First-principles data

W4H3 (I-43d), (110) surface by r2SCAN -> surface energy 0.48 J/m²
V<sub>3</sub>BC<sub>2</sub> (Cmcm) by r2SCAN -> net moment 0.00 μB per atom
VO (Cmcm) by r²SCAN+U -> density 5.55 g/cm³, energy above competing phases 19 meV/atom [measured: VO (cubic, defect NaCl type, Fm-3m): density 5.76 g/cm³]
TaNb<sub>3</sub>C<sub>4</sub> (Cmmm) by r2SCAN -> net moment 0.00 μB per atom
Ba4Bi2Te (I-42d), (211) surface by r2SCAN (remark: perhaps lowered by a distortion) -> surface energy 0.49 J/m²
Cu<sub>2</sub>RuO<sub>5</sub> (P2/m) by r2SCAN -> density 6.25 g/cm³, energy above competing phases 79 meV/atom, cohesive energy 4.31 eV/atom, states at Fermi level 0.16 per eV per atom
Zr<sub>2</sub>Co<sub>12</sub>P<sub>7</sub> (P-6) by r2SCAN -> density 7.66 g/cm³, energy above competing phases -7 meV/atom, cohesive energy 5.10 eV/atom, states at Fermi level 0.34 per eV per atom
Rb<sub>3</sub>Y<sub>2</sub>(AsO<sub>4</sub>)<sub>3</sub> (C2) by DD-RSH-CAM with spin-orbit coupling -> calculated band gap 8.36 eV
Sc2Te2Se (P3112) by r²SCAN+rVV10 -> net moment 0.00 μB per atom
VGe<sub>2</sub> (P6<sub>2</sub>22), double counting: fixed, bands: pbesol, kelvin: 600 by PBEsol+DMFT at 600 K with a fixed double counting -> magnetic ions' share of the states at the poorer edge of the gap by DMFT, taken as 0 if there is no gap or a wide band sets it 0.00 %
LaTiAg<sub>6</sub> (Pmm2) by r2SCAN -> density 8.68 g/cm³, energy above competing phases 37 meV/atom, cohesive energy 3.35 eV/atom
hexagonal BaZrSe3 (P63/mmc) by r²SCANh -> volume 29.0 Å³ per atom